DFT results

Rb2Zn3S4 (space group Ibam), at T = 300 K; r2SCAN; a-axis lattice thermal conductivity of a single 100 nm grain 1.5 W/(m K); b-axis lattice thermal conductivity of a single 100 nm grain 1.3 W/(m K); intragranular κ_lat along the c axis (grain size 100 nm) 0.79 W/(m K)
rhombohedral MoS2; r2SCAN and r2SCAN+rVV10 (remark: signs depend on the cell's orientation); Pockels tensor component r33 (electronic part) 1.40 pm/V; Pockels tensor component r22 (electronic part) 0.05 pm/V; Pockels tensor component r51 (electronic part) 0.14 pm/V; Pockels tensor component r13 (electronic part) 0.06 pm/V
KYSiS4 (space group P21), at 300 K; r2SCAN; κ-weighted median phonon group velocity for transport along the least conductive direction 1.4 km s⁻¹; median τph (heat carriers, lowest-κ direction) 9.0 ps
Mo3Al8 (space group C2/m), positive charge carriers (holes); HSE06 + SOC; thermoelectric power at 300 K and a carrier density of 1e+18 cm⁻³ 167 uV/K; thermoelectric power at 300 K and a carrier density of 1e+19 cm⁻³ 344 uV/K; thermoelectric power at 300 K and a carrier density of 1e+20 cm⁻³ 170 uV/K; thermoelectric power at 300 K and a carrier density of 1e+21 cm⁻³ 63 uV/K